- fluorite CaF2, O-O pair (O(F)–O(F)), q = +1, D2h: HSE06 at r²SCAN's lattice d(O–O) at the defect 1.317 angstrom